First-principles data

## Cu₂AuZn₂ [C2/m]
DFT (r2SCAN) results
bulk modulus: 139 GPa

## FrNaF₂ [P4/nmm]
r2SCAN shifted to the HSE06 gap results
onset of direct absorption at 1 per μm: 7.27 eV
calculated onset above band gap: 0.39 eV
onset of direct absorption at 10 per μm: 8.17 eV
direct absorption at 589 nm: 0.00 per μm
efficiency of an ideal solar cell 0.5 μm thick by direct absorption: 0.0 %